According to r2SCAN+rVV10, CsTlCdBr₄ (space group P2₁/m, No. 11) has a hole effective mass at 14° from [101] of 0.92 mₑ, a hole effective mass at 14° from [101̄] of 1.6 mₑ and a hole effective mass along [010] of 3.2 mₑ.
According to r2SCAN+rVV10, Ba3Ag3InTe6 (space group Cmc21) has an effective hole mass parallel to a of 0.22 mₑ, a c-axis hole effective mass of 1.1 mₑ and a hole effective mass along [010] of 5.5 mₑ.
According to r2SCAN+rVV10, C₁₃H₂₀N₂O₅ (space group C2/c, No. 15) has a hole effective mass at 2° from [101] of 18 mₑ.
At the r2SCAN+rVV10 level, C₁₂H₂₈Cd₃N₃₀O₂ (space group C2, No. 5) shows a hole effective mass mh* at 4° from [001] of 11 mₑ.
At the r2SCAN+rVV10 level, K₂TbPuTe₄ (space group P2/m, No. 10) shows a hole effective mass at 4 degrees from the crystallographic a direction of 0.31 mₑ, a hole effective mass along [010] of 1.0 mₑ and a mh at 4° to the (001) plane normal of 3.1 mₑ.
At the r2SCAN level, norsethite BaMg(CO₃)₂ (space group R3̄m, No. 166) shows a m* of holes parallel to the (001) plane of 1.4 mₑ and a c-axis hole effective mass of 8.0 mₑ.
At the r2SCAN+rVV10 level, C₅H₅AgClN₅O₄ (space group P1̄, No. 2) shows an effective hole mass parallel to a of 4.8 mₑ and an effective hole mass along a direction 12 degrees from the crystallographic b axis of 20 mₑ.
According to r2SCAN+rVV10, TaF₅ (space group Pnma, No. 62) has a c-axis hole effective mass of 11 mₑ and a hole effective mass along [010] of 20 mₑ.
According to r2SCAN+rVV10, C₁₂H₁₂BrP (space group C2/m, No. 12) has a hole effective mass along [010] of 0.85 mₑ.
According to r2SCAN, Ca3N2 (space group C2/m) has a hole effective mass along [010] of 1.0 mₑ, a c-axis hole effective mass of 1.9 mₑ and a mh* normal to the bc plane of 12 mₑ.
According to r2SCAN, ZnTeO₃ (space group Pnma, No. 62) has a hole effective mass along [010] of 0.63 mₑ, an effective hole mass parallel to a of 2.5 mₑ and a c-axis hole effective mass of 2.6 mₑ.
According to r2SCAN+rVV10, Tl(H₂)(SeH) (space group P2₁/c, No. 14) has a hole effective mass at 22 degrees from the crystallographic a direction of 1.4 mₑ, a hole effective mass along [010] of 1.7 mₑ and a hole effective mass at 18° from [101] of 2.5 mₑ.
At the r2SCAN+rVV10 level, K₂NaCdCl₅ (space group Cmc2₁, No. 36) shows an effective hole mass parallel to a of 3.1 mₑ, a c-axis hole effective mass of 28 mₑ and a hole effective mass along [010] of 46 mₑ.
According to r2SCAN, RbK₂PtO₂ (space group Pnnm, No. 58) has a hole effective mass along [010] of 9.0 mₑ, an effective hole mass parallel to a of 11 mₑ and a c-axis hole effective mass of 11 mₑ.
At the r2SCAN+rVV10 level, La₃NBr₆ (space group Pbca, No. 61) shows a c-axis hole effective mass of 1.7 mₑ, an effective hole mass parallel to a of 3.8 mₑ and a hole effective mass along [010] of 34 mₑ.
At the r2SCAN+rVV10 level, BaLaCuSeS₂ (space group Cmcm, No. 63) shows an effective hole mass parallel to a of 0.68 mₑ, a c-axis hole effective mass of 1.9 mₑ and a hole effective mass along [010] of 3.3 mₑ.
At the r2SCAN+rVV10 level, K₂AlP₂S₇ (space group C2/m, No. 12) shows a hole effective mass along [010] of 0.58 mₑ, a mh at 3° to the (001) plane normal of 2.8 mₑ and a hole effective mass at 3 degrees from the crystallographic a direction of 19 mₑ.
At the r2SCAN+rVV10 level, Tb2CBrCl (space group P3m1) shows a m* of holes parallel to the (001) plane of 0.85 mₑ and a c-axis hole effective mass of 34 mₑ.
According to r2SCAN, SrLa₂S₂F₄ (space group I4/mmm, No. 139) has a m* of holes parallel to the (001) plane of 0.53 mₑ.
According to r2SCAN+rVV10, C₇H₇NO₂ (space group P2₁, No. 4) has a hole effective mass along [010] of 1.5 mₑ and a hole effective mass mh* at 3° from [001] of 14 mₑ.
According to r2SCAN+U, NaFe₃O₅ (space group Pnnm, No. 58) has a c-axis hole effective mass of 0.59 mₑ and an effective hole mass parallel to a of 1.6 mₑ.
According to r2SCAN+rVV10, Bi₂ZnO₄ (space group C2/m, No. 12) has a hole effective mass along [010] of 1.0 mₑ, a hole effective mass at 4 degrees from the crystallographic a direction of 1.0 mₑ and a mh at 4° to the (001) plane normal of 5.8 mₑ.
At the r2SCAN+rVV10 level, Cu₂HgI₃Br (space group Cm, No. 8) shows a hole effective mass at 9° from [101̄] of 0.69 mₑ, a hole effective mass along [010] of 1.2 mₑ and a m*h (∥ [101]) of 2.3 mₑ.
At the r2SCAN+rVV10 level, Sn₂Se₃ (space group Cc, No. 9) shows a mh at 13° to the (001) plane normal of 0.40 mₑ, a hole effective mass at 13 degrees from the crystallographic a direction of 0.72 mₑ and a hole effective mass along [010] of 1.9 mₑ.
According to r2SCAN+rVV10, Rb₄TlBr₅ (space group I4/m, No. 87) has a m* of holes parallel to the (001) plane of 31 mₑ and a c-axis hole effective mass of 0.43 mₑ.
At the r2SCAN+rVV10 level, C₁₂H₂₂O₆Zn (space group P1̄, No. 2) shows a hole effective mass at 21° from [11̄1] of 7.6 mₑ, a hole effective mass at 17° from [101̄] of 21 mₑ and an effective hole mass along a direction 9 degrees from the crystallographic b axis of 44 mₑ.
According to r2SCAN, TlNO3-II (space group P31) has a m* of holes parallel to the (001) plane of 28 mₑ and a c-axis hole effective mass of 9.8 mₑ.
According to r2SCAN, K2NaPbF8 (space group P2/m) has a hole effective mass at 3 degrees from the crystallographic a direction of 13 mₑ, a hole effective mass along [010] of 32 mₑ and a mh at 3° to the (001) plane normal of 37 mₑ.
According to r2SCAN+U+rVV10, RbBa2CrBr8 (space group P2/m) has a hole effective mass at 2 degrees from the crystallographic a direction of 0.92 mₑ and a mh at 2° to the (001) plane normal of 25 mₑ.
According to r2SCAN, SrGaPaO₅ (space group C2/c, No. 15) has a hole effective mass at 3 degrees from the crystallographic a direction of 1.2 mₑ, a mh at 3° to the (001) plane normal of 2.7 mₑ and a hole effective mass along [010] of 3.6 mₑ.
According to r2SCAN+U, Rb₂MgNiF₆ (space group P4/mmm, No. 123) has a m* of holes parallel to the (001) plane of 42 mₑ and a c-axis hole effective mass of 8.5 mₑ.
According to r2SCAN, Mg₂MoO₄(SeO₃) (space group P2₁, No. 4) has a mh at 20° to the (001) plane normal of 1.5 mₑ, a hole effective mass along [010] of 3.9 mₑ and a hole effective mass at 20 degrees from the crystallographic a direction of 4.5 mₑ.